Ag-In compound AgIn (#191) / WC (remark: doubtful: it includes the strain energy of another functional's geometry) / formation energy from the elements 0.0 eV per atom
TiNbSi$_2$As$_2$ (#99) / hybrid DFT (HSE06) / formation energy from the elements -0.7 eV per atom
WSnSSe$_2$Te (#156) / rev-vdW-DF2 / formation energy from the elements -0.2 eV per atom
iridium tin sulfide (IrSnS$_4$) (#10) / RPA@r²SCAN / formation energy from the elements -0.5 eV per atom
ruthenium nitride (RuN$_4$) (#2) / DFT (LDA) (remark: doubtful: it includes the strain energy of another functional's geometry) / formation energy from the elements 0.1 eV per atom
C$_{14}$H$_{14}$I$_2$N$_2$OZn (#2) / rVV10 / formation energy from the elements -0.2 eV per atom
Y-Zn-In compound Y$_2$ZnIn (#123) / PET-MAD-S 1.6 (machine-learned potential) / formation energy from the elements -0.5 eV per atom
MoNi$_3$Ge$_2$Si$_2$ (#38) / DFT (PBEsol) / formation energy from the elements -0.3 eV per atom
Ta2GaC MAX phase (P63/mmc) / PET-OMat-S (machine-learned potential) / formation energy from the elements -0.6 eV per atom
Li2ZnSn (F-43m) / hybrid DFT (HSE06) / formation energy from the elements -0.4 eV per atom
TiTaSTe$_3$ (#156) / r²SCAN+D3(BJ) / formation energy from the elements -0.8 eV per atom
BaSe$_2$S (#113) / DFT (r2SCAN) / formation energy from the elements -1.2 eV per atom